First-principles data

Within r²SCAN, monoclinic MgSc3Si (No. 14) (remark: the magnetic order is undecided) is found to have a net spin moment of 0.14 Bohr magnetons per atom.

Within r²SCAN, trigonal Au2CaSrAs2 (No. 164) is found to have a net spin moment of 0.00 Bohr magnetons per atom.